An O atom (bonded to 1 In and 2 Ga at 1.82 to 2.10 Å) in amorphous 10:1:1 indium-gallium-zinc oxide (sample 6, generated by quenching, no defect introduced) was studied in r²SCAN with semicore states (remark: such values missed their lab check; a learned potential made the glass), where its NQCC C_Q for ¹⁷O equals 6.54 MHz.
the reaction MoCp2Cl2* → MoCp2Cl* + Cl* on Mo(110) precovered with 24.0 B per nm² (lateral cell area: 1.75 nm²) was studied in harmonic transition-state theory on optB88-vdW//rev-vdW-DF2 (remark: the same calculation in rev-vdW-DF2 missed its lab check on clean surfaces' barriers; the search may have missed a lower arrangement of the layer; may be too fast, as any rise to the separated fragments isn't counted), where its 200 °C forward rate constant, log10(k/s⁻¹) equals 9.7, its 300 °C forward rate constant, log10(k/s⁻¹) equals 10.3, its 400 °C forward rate constant, log10(k/s⁻¹) equals 10.8 and its log10 of the probability of reaction per surface impingement from the gas at 300 °C equals 0.0.
Within harmonic transition-state theory on RPBE//rev-vdW-DF2, CH$_3$CH$_2$I* → C$_2$H$_5$* + I* on Ru(0001) precovered with 5.9 Cl/nm² (lateral cell area: 1.02 nm²) (remark: any barrier to entering the layer is left out) is found to have a log10 of the reactive uptake coefficient at 300 °C, excluding site blocking by the layer of -14.2.
Within HSE06 hybrid DFT, diffusion of interstitial tin in aluminum arsenide (path: the lowest for long-range travel, charge +2) (remark: a rival form or path lies close; not checked against measurements) is found to have a ΔV$_m$ (> 0 if the migration barrier rises under compression) of -0.1 Å^3, a minimum ∂E$_m$/∂ε$_{biax}$ over orientations, (001) plane, tensile strain positive of -22 meV/%, a biaxial strain sensitivity of the activation energy for migration, (001) plane, tension positive, signed maximum over orientations of 46 meV/%, a smallest signed change in migration barrier per unit tensile strain over all orientations, uniaxial stress along [110] of -68 meV/% and a maximum strain derivative of the migration barrier over orientations, uniaxial stress along [110] (tensile strain positive) of 47 meV/%.
Nb on Zr's site next to interstitial F in monoclinic ZrO2 (P21/c) (charge +1, spin 1/2, about C1 symmetry, nucleus: Zr with 7 O at 2.05 to 2.28 Å, 3.03 Å from the atom with the most spin) was studied in HSE06 hybrid DFT (remark: a lower, rearranged state exists; the isotropic part is numerically unsure by about 3 MHz; the isotropic part lacks core polarization), where its A(⁹¹Zr) principal value (smallest in magnitude) equals 4.22 MHz, its A(⁹¹Zr) principal value (middle in magnitude) equals 4.46 MHz and its ⁹¹Zr principal hyperfine coupling constant of largest magnitude equals 4.91 MHz.
interstitial hydrogen near the Si$_2$N$_2$O/Si(001) heterointerface (distance to interface 1 = 0.8 Å, in a-Si$_2$N$_2$O, CN(Si) = 1 at q = +1, CN(Si) = 1 at q = -1) was studied in HSE06 hybrid DFT (remark: one site in one model; includes a wider rearrangement of the stack; this method missed its lab check), where its (0/-1) charge transition level above the a-Si$_2$N$_2$O VBM equals 2.46 eV and its (0/-1) charge transition level below the CBM of amorphous Si$_2$N$_2$O equals 2.55 eV.
adsorbed N$_2$H$_4$ on bare Ti(0001) (coverage 0.84 per nm², reacted: split into 2 × NH2 (on Ti), 1 N-N bond opened) was studied in RPBE (remark: the same calculation in r2SCAN+rVV10 missed its lab check; the slab's magnetism is unchecked; other products may be lower), where its reactive adsorption energy relative to the gas-phase molecule (negative = exothermic) equals -4.36 eV.
Within HSE06 hybrid DFT, hydrogen interstitial near the heterointerface of an amorphous HfO$_2$ film on amorphous In$_2$O$_3$ (host a-In$_2$O$_3$, depth from interface 1: 3.2 Å, bonded neighbors: 1 O at q = +1, 1 In at q = -1) (remark: one site in one model; includes a wider rearrangement of the stack; not converged with the cell's size; this method missed its lab check) is found to have an effective Hubbard correlation energy U of the defect at charge 0 of -6.04 eV.
Within optB88-vdW//rev-vdW-DF2, the reaction Rh(cyclo[CH2CH2CHCHCH2CHCHCH])(Cp)* → Rh(Cp)* + cyclo[CH2CH2CHCHCH2CHCHCH]* on Rh(100) (remark: this method puts whole depositions too far uphill; an adsorbate's ring lies on the surface, and has nearly left its metal) is found to have a reaction energy with each species adsorbed separately of -0.67 eV.
A neutral P atom on N's site in clean AlN(10-10) (1.23 nm² cell) was studied in r²SCAN+rVV10 (remark: this method missed its lab check), where its segregation energy from the sixth atomic layer to the top atomic layer, negative if favourable equals -3.10 eV, its ΔE$_{seg}$(L6→L2), negative for favourable segregation equals -0.94 eV, its segregation energy from the 6th to the 3rd atomic layer, negative if favorable equals -0.45 eV and its ΔE(6→4), negative when favorable equals -0.07 eV.
Nitrogen replacing arsenic next to tellurium replacing arsenic in gallium arsenide (charge +1, atom: Ga with 1 N at 2.03 Å, 2 As at 2.48 Å and 1 Te at 2.74 Å, 2.0 Å from the defect) was studied in HSE06 ΔSCF on r²SCAN geometries (remark: such values missed their lab check, which had only other elements; one k-point can split like atoms by about 0.3 eV), where its E$_B$(Ga 2p) − E$_B$(Ga 2p, perfect crystal) equals 0.79 eV.
Within ωB97X-D3(BJ), the transition state of the gas-phase ligand exchange Mo(CH2CHCH2)Cp(CO)2 + Al(C2H5)3 → Mo(C2H5)Cp(CO)2 + Al(CH2CHCH2)(C2H5)2 (reaction path with 2S+1 = 1) is found to have an imaginary frequency magnitude of 112 cm-1 and a Hirshfeld partial charge summed over the first reactant's atoms of 0.21 e.
a •Si≡C_3 centre near the polar-face 4H-SiC/SiO$_2$ interface (0.8 Å into the 4H-SiC from interface 1, the Si face, (0001), of 4H-SiC against SiO2, total charge 0, reaction: Si-F + H2O → Si-OH + HF) was studied in r²SCAN+rVV10 + transition-state theory with a kT/h prefactor (remark: one path at one site in one model; not checked against measurements), where its log10(k$_f$/s⁻¹) with zero-point energy correction at 125 °C equals -19.2, its log10(k$_f$/s⁻¹) with zero-point energy correction at 400 °C equals -5.9, its log10 k_−1 (k_−1 in s⁻¹, reverse step, ZPE-corrected) at 125 °C equals -14.2 and its log10 k_−1 (k_−1 in s⁻¹, reverse step, ZPE-corrected) at 400 °C equals -2.9.
Within LAK on r²SCAN geometries, an O atom (bonded to 4 In; 2.89 Å from the defect) at interstitial H (charge -1; as H on metal; nearest metals In at 1.9 Å, In at 1.9 Å, In at 2.5 Å, In at 3.1 Å and In at 3.4 Å) in amorphous indium-zinc oxide (2:1 In:Zn) (remark: such values missed their lab check; a learned potential made the glass; the structure isn't a minimum in HSE06; usually not the lowest form at this charge; includes a lasting rearrangement of the glass) is found to have a NQCC C_Q for ¹⁷O of -1.95 MHz.
A surface Ti atom (bonded to 5 O, and to N of the adsorbate; 0.7 Å below the adsorbate-free surface's top heavy atom) beside intact adsorbed NH3 on TiO$_2$(101) (anatase, clean surface) (adsorbed at an areal density of 0.86/nm²) was studied in r²SCAN ΔSCF on r²SCAN+rVV10 geometries (remark: its calibration, in a metal, may not carry over; less sure for a transition metal in a compound), where its BE(Ti 2p3/2) relative to E$_{vac}$ of the surface prior to adsorption (single-line experimental calibration) equals 463.43 eV.
Within harmonic transition-state theory on rev-vdW-DF2, Ir(hfac)(CO)$_2$(ads) → Ir(CF$_3$C(O)CC(CF$_3$)O)(CO)$_2$(ads) + H(ads) on Ir(111) bearing 23.0 B atoms per square nanometre (1.61 nm² cell, hfac: hexafluoroacetylacetonate) (remark: this method missed its lab check on clean surfaces' barriers; the layer has a lower arrangement that the search missed; the surface itself rearranges; the layer rearranges into a higher form than its reference, and a lower one may exist; the search may have missed a lower arrangement of the layer; may be too fast, as any rise to the separated fragments isn't counted) is found to have a log10 of the probability of reaction per surface impingement from the gas at 300 °C of 0.0.